Calculated properties

SevenNet-0 (machine-learned potential) run on AgNCO [R3m], neutral N vacancy, 32-atom cell, from the pure elements (remark: doubtful: the cell's symmetry or starting geometry may have kept it from a lower structure) finished: E_form = 1.16 eV
rev-vdW-DF2 run on tetragonal Ti-Ta-Nb-Ru compound Ti3Ta2NbRu6 [I4/mmm], neutral ruthenium-site vacancy (V_Ru) (next to 2 Nb, 2 Ta and 4 Ti), relative to the pure elements, supercell of 24 atoms (remark: doubtful: it includes the strain energy of another functional's geometry) finished: E_form = 1.63 eV
BEEF-vdW run on hexagonal Sc-Ru-Bi compound Sc6RuBi2 [P-62m], neutral ruthenium-on-bismuth antisite defect (Ru_Bi), relative to the pure elements, supercell of 27 atoms (remark: doubtful: it includes the strain energy of another functional's geometry) finished: E_form = 0.75 eV
DFT (LDA) run on cubic La-Y-Ru compound LaYRu4 [F-43m], neutral ruthenium-site vacancy (V_Ru), relative to the pure elements, supercell of 24 atoms (remark: doubtful: it includes the strain energy of another functional's geometry) finished: E_form = 1.41 eV
optB88-vdW run on tetragonal Mg-Rh-In compound MgRh2In [P4/mmm], neutral magnesium-site vacancy (V_Mg), relative to the pure elements, supercell of 32 atoms (remark: doubtful: it includes the strain energy of another functional's geometry) finished: E_form = 3.12 eV
SOGGA11 run on Ta2Ru3IrAl2 [P4mm], neutral Ta vacancy (8-fold site), 32-atom cell, from the pure elements (remark: doubtful: it includes the strain energy of another functional's geometry) finished: E_form = 2.56 eV
DFT-PBEsol run on PbTi2O5 [Pmmn], neutral O vacancy (2-fold site), 32-atom cell, from the pure elements finished: E_form = 5.43 eV
DFT (LDA) run on ZrWMo2S8 [P3m1], neutral S vacancy (site 4 of 8), 36-atom cell, from the pure elements (remark: doubtful: it includes the strain energy of another functional's geometry) finished: E_form = 3.62 eV
optB88-vdW run on trigonal hafnium zirconium aluminum carbide HfZr3Al2C2 [P3m1], neutral aluminum self-interstitial (Al_i), relative to the pure elements, supercell of 32 atoms (remark: doubtful: it includes the strain energy of another functional's geometry) finished: E_form = -0.83 eV
DFT-PBEsol run on CaMg6Y [P-6m2], neutral Mg vacancy (site 2 of 2), 48-atom cell, from the pure elements finished: E_form = 1.06 eV
DFT (r2SCAN) run on tetragonal cesium rubidium telluride CsRbTe [P4/nmm], neutral rubidium-site vacancy (V_Rb), relative to the pure elements, supercell of 24 atoms finished: E_form = 2.93 eV
PET-OMat-S (machine-learned potential) run on trigonal Zn5MgS3Te3 [P3m1], neutral zinc-site vacancy (V_Zn) (site 2 of 5), relative to the pure elements, supercell of 36 atoms finished: E_form = 1.89 eV
r2SCAN+SOC run on Pd2AuSnSb [P3m1], neutral Au-on-Sb antisite, 30-atom cell, from the pure elements (remark: doubtful: it includes the strain energy of another functional's geometry) finished: E_form = 0.14 eV
DFT (r2SCAN) run on rhombohedral gold indium oxide AuInO2 [R-3m], neutral indium-on-gold antisite defect (In_Au), relative to the pure elements, supercell of 28 atoms finished: E_form = -1.02 eV
DFT (r2SCAN) run on VW4Si10 [Fmmm], neutral W vacancy (site 2 of 2), 45-atom cell, from the pure elements finished: E_form = 3.76 eV
DFT-PBEsol run on tetragonal indium gallium aluminum phosphide In3Ga3Al2P8 [P-4], neutral aluminum-site vacancy (V_Al) (site 2 of 2), relative to the pure elements, supercell of 32 atoms finished: E_form = 4.70 eV
hybrid DFT (HSE06) run on tetragonal La4AsTe7 [P-4m2], neutral tellurium-site vacancy (V_Te) (site 3 of 5), relative to the pure elements, supercell of 24 atoms (remark: doubtful: it includes the strain energy of another functional's geometry) finished: E_form = 0.09 eV
hybrid DFT (HSE06) run on orthorhombic Ir-Pt-Cu-Al compound IrPt2CuAl8 [C222], neutral platinum-site vacancy (V_Pt) (next to 8 Al and 2 Cu), relative to the pure elements, supercell of 36 atoms (remark: doubtful: it includes the strain energy of another functional's geometry) finished: E_form = 3.10 eV
DFT-PBEsol run on Hg3Zn5S6Se2 [P3m1], neutral Hg vacancy (site 1 of 3), 48-atom cell, from the pure elements finished: E_form = 1.52 eV
DFT (r2SCAN) run on tetragonal Pt-Pd-Ga compound Pt12Pd3Ga [P4/mmm], neutral platinum-site vacancy (V_Pt) (site 2 of 5), relative to the pure elements, supercell of 32 atoms finished: E_form = 0.49 eV
DFT-PBEsol run on triclinic yttrium copper phosphide Y2Cu2P3 [P-1], neutral phosphorus-on-copper antisite defect (P_Cu) (site 2 of 2), relative to the pure elements, supercell of 28 atoms finished: E_form = 2.16 eV
DFT (r2SCAN) run on rhombohedral calcium tantalum oxide Ca3TaO6 [R-3], neutral tantalum-site vacancy (V_Ta) (site 2 of 2), relative to the pure elements, supercell of 40 atoms finished: E_form = 12.09 eV
DFT (r2SCAN) run on triclinic Al3In3P5As [P1], neutral phosphorus-site vacancy (V_P) (site 2 of 5), relative to the pure elements, supercell of 24 atoms finished: E_form = 3.31 eV
DFT (r2SCAN) run on rhombohedral TaCu3S3Te [R3m], neutral sulfur-site vacancy (V_S), relative to the pure elements, supercell of 32 atoms finished: E_form = 4.29 eV